revPBE run on AgGdGe (P-62m) (remark: in its own antiferromagnetic order) finished: magnetic moment = 0.00 Bohr magnetons per atom